{"compound": "BInLi₂S₄", "space_group": "I4̄", "method": "HSE06", "cell volume per atom [Å3/atom]": 18.7}
{"compound": "Al₃Nb₂TaTi₃W₃", "space_group": "Imm2", "system": "(001)-plane biaxial strain: -1%", "method": "PET-OMat-S+D3(BJ) (machine-learned potential)", "cell volume per atom [Å3/atom]": 16.0}